Calculated properties

Compound & Space group & Case & Theory & Result \\
\hline
InB₃As₄ & Cm & - & MACE-MPA-0 (machine-learned potential) & mean atomic volume 17.0 Å3/atom \\
CdMgSTe & Pmm2 & ε_biax = -1.5% in the (001) plane & DFT-HSE06 & calculated band-gap energy 1.82 eV \\